Simulation summary

Q: What does HSE06 give for CaSiTeO$_{6}$ (P$\bar{6}$c2, #188) (+4.5% uniaxial deformation along [0001], cell otherwise fixed)?
A: The calculated band gap E$_{g}$ is 5.34 eV.

Task: estimate the HSE06 result for YScIn$_{2}$N$_{4}$ (R$\bar{3}$m, #166) (-0.8% strain applied along the [0001] axis).
Answer: calculated minimum direct energy gap 3.191 eV

Q: What does BEEF-vdW give for ZrTe2 (R-3m)?
A: The lowest optical-branch frequency at the BZ center (negative for an imaginary mode) is 94.07 cm^-1.

Task: estimate the PBEsol result for VW$_{2}$TiSi$_{8}$ (P4/mmm, #123).
Answer: cell volume per atom 13.3 A^3/atom

Q: What does PBEsol give for Mo$_{2}$PtNi (Pmm2, #25)?
A: The cell volume per atom is 13.9 A^3/atom.

Task: estimate the PBEsol+U result for Ti$_{6}$CO$_{2}$ (P$\bar{3}$1m, #162).
Answer: calculated band gap E$_{g}$ 0.00 eV

Task: estimate the PBEsol result for TaIr2Cu (I4/mmm) (+0.8% biaxial strain in the (001) plane).
Answer: density of electronic states g(E) within roughly 0.2 eV on either side of the Fermi level 0.530 states/eV per atom, ⟨v$_{F}$⟩ 5.300 10⁵ m/s, total energy per atom referenced to zero strain 1.261 meV atom⁻¹ and average in-plane stress (tensile positive) 1.793 GPa

Task: estimate the optB88-vdW result for YIrP$_{2}$ (I$\bar{4}$m2, #119) (remark: without LO-TO splitting).
Answer: highest optical phonon frequency at Γ 365 cm^-1

Q: What does PBEsol give for CsPbBr$_{2}$Cl (Cmc2$_{1}$, #36)?
A: The static ε$_{r}$ is 16.7.

Task: estimate the r²SCAN+D3(BJ) result for Rb$_{2}$HfCl$_{2}$I$_{4}$ (C2/m, #12).
Answer: static ε$_{r}$ 9.9

Q: What does PBEsol give for Ba$_{4}$H$_{4}$AtCl$_{3}$ (I4mm, #107)?
A: The polycrystalline P-wave velocity is 2.987 km/s, the polycrystalline transverse sound velocity is 1.569 km/s and the Debye temperature from elastic constants is 180.5 K.

Q: What does PBEsol give for Mg$_{2}$HgZn$_{2}$Te$_{5}$ (R3m, #160) (remark: without LO-TO splitting)?
A: The highest optical phonon frequency at Γ is 282 cm^-1.